First-principles data

| Formula | Theory | Calculated Eg^dir [eV] |
|---|---|---|
| matlockite-type YOCl | HSE06 | 6.404 |